{"compound": "(310)-oriented monoclinic ScHf6Zr3N12 surface", "space_group": "P2/m", "method": "DFT-LDA", "E_surf [J/m^2]": 1.58}
{"compound": "Rb4K4Hg3CdTe4", "space_group": "P4mm", "system": "(210) surface", "method": "r²SCAN+rVV10", "E_surf [J/m^2]": 0.35}
{"compound": "(201)-oriented orthorhombic ZrIrSi surface", "space_group": "Pnma", "method": "GGA-PBEsol", "E_surf [J/m^2]": 2.52}
{"compound": "(110)-oriented cubic La2Ir2O7 surface", "space_group": "Fd-3m", "method": "r²SCAN", "E_surf [J/m^2]": 1.22}
{"compound": "AlTaO4", "space_group": "P3121", "system": "(10-12) surface", "method": "r²SCAN", "E_surf [J/m^2]": 1.00}
{"compound": "(112)-oriented monoclinic Hg3Zn7Si10As20 surface", "space_group": "C2", "method": "r²SCAN", "remark": "may be polar", "E_surf [J/m^2]": 0.78}
{"compound": "(011)-oriented monoclinic B8SbAs5P2 surface", "space_group": "Pm", "method": "r²SCAN", "E_surf [J/m^2]": 1.25}
{"compound": "(131)-oriented orthorhombic KLu2CuSe4 surface", "space_group": "Cmcm", "method": "r²SCAN+rVV10", "E_surf [J/m^2]": 0.69}
{"compound": "(112)-oriented orthorhombic Ni5Be4Si2 surface", "space_group": "Immm", "system": "without spin polarization", "method": "DFT-LDA", "E_surf [J/m^2]": 2.27}
{"compound": "(131)-oriented orthorhombic CaZr2O4 surface", "space_group": "Cmcm", "method": "r²SCAN", "E_surf [J/m^2]": 1.09}
{"compound": "(112)-oriented tetragonal Li2AgAsS4 surface", "space_group": "I-4", "method": "r²SCAN+rVV10", "E_surf [J/m^2]": 0.49}
{"compound": "(0001)-oriented rhombohedral CaY2Te4 surface", "space_group": "R-3m", "method": "r²SCAN+rVV10", "E_surf [J/m^2]": 0.13}